DFT results

MACE-MPA-0 (machine-learned potential) gives GaIr2Zn [P4/mmm] a B0 of 227 GPa. LDA gives BeGeSb2 [I-42d] an E_f of 0.06 eV atom⁻¹.